Simulation summary

## Fe-Ni-Pt compound FeNiPt₂ (space group P4/mmm, tetragonal)
BLYP results
calculated band gap: 0.00 eV

## ordered Al₀.₅Ga₀.₅Te₀.₅Se₀.₅, 2D sheet
PBE0@PBE results
calculated band gap: 2.77 eV

## Ta-W compound TaW (space group Cmmm, orthorhombic), (010)-oriented surface, 9.3 Å slab
DFT (r2SCAN) results
calculated band gap: 0.00 eV

## SnPbSeTe (space group I4̄m2, tetragonal)
MS2 results
calculated band gap: 0.00 eV

## potassium aluminum fluoride K₂AlF₅ (space group P4/mmm, tetragonal)
HSE06@PBE results
calculated band gap: 8.74 eV

## marcasite-type RuAs2 (space group Pnnm), (010) surface, 15.4 Å film
DFT-PBE results
calculated band gap: 0.18 eV
experiment: bulk RuAs2 (Pnnm): optical gap = 0.8 eV (300 K, direct, approximate)

## hafnium zirconium sulfide HfZr₂S₆ (space group P3̄m1, trigonal)
rVV10 results
calculated band gap: 0.00 eV

## B4C2TeSe, sheet
hybrid DFT (HSE06) results
calculated band gap: 0.00 eV